Crystal & Case & Theory & Wiberg bond order from Cd to the ligand's phosphoryl O & Lowest Wiberg bond order from Cd to water & Highest Wiberg bond order from Cd to water \\
\hline
aqueous [Cd(H2PO4)(H2O)5]⁺ & octahedral, singlet, ligand bound by 1 phosphoryl O, protonated at phosphoryl O ×2; ligand, in any protonation state: phosphate & ωB97M-V/SMD//B3LYP-D4 with no outer waters & 0.13 & 0.10 & 0.11 \\